## rhombohedral Ti4V2Mo (R-3m)
r2SCAN results
mean net atomic charge of Ti from Bader analysis: 0.74 e
mean net atomic charge of V from Bader analysis: -0.45 e
mean net atomic charge of Mo from Bader analysis: -2.08 e

## triclinic La4MgRu2 (P1)
r2SCAN results
mean net atomic charge of La from Bader analysis: 0.84 e
mean net atomic charge of Mg from Bader analysis: 0.22 e
mean net atomic charge of Ru from Bader analysis: -1.79 e

## tetragonal Tm5Ir4Si10 (P4/mbm)
r2SCAN results
mean net atomic charge of Tm from Bader analysis: 1.65 e
mean net atomic charge of Ir from Bader analysis: -2.17 e
mean net atomic charge of Si from Bader analysis: 0.05 e

## CsNiScF6 (Imma)
r2SCAN+U results
mean net atomic charge of Cs from Bader analysis: 0.95 e
mean net atomic charge of Ni from Bader analysis: 1.51 e
mean net atomic charge of Sc from Bader analysis: 2.25 e
mean net atomic charge of F from Bader analysis: -0.78 e

## hexagonal Ca2RhGa3 (P63/mmc)
r2SCAN results
mean net atomic charge of Ca from Bader analysis: 1.31 e
mean net atomic charge of Rh from Bader analysis: -1.24 e
mean net atomic charge of Ga from Bader analysis: -0.46 e

## Pd4Cu3Au2 (C2/m)
r2SCAN results
mean net atomic charge of Pd from Bader analysis: -0.10 e
mean net atomic charge of Cu from Bader analysis: 0.32 e
mean net atomic charge of Au from Bader analysis: -0.28 e

## tetragonal BaMg9Pt2 (I41/amd)
r2SCAN results
mean net atomic charge of Ba from Bader analysis: 1.09 e
mean net atomic charge of Mg from Bader analysis: 0.98 e
mean net atomic charge of Pt from Bader analysis: -4.96 e

## orthorhombic Y2AuGe3 (Fmmm)
r2SCAN results
mean net atomic charge of Y from Bader analysis: 1.69 e
mean net atomic charge of Au from Bader analysis: -1.34 e
mean net atomic charge of Ge from Bader analysis: -0.68 e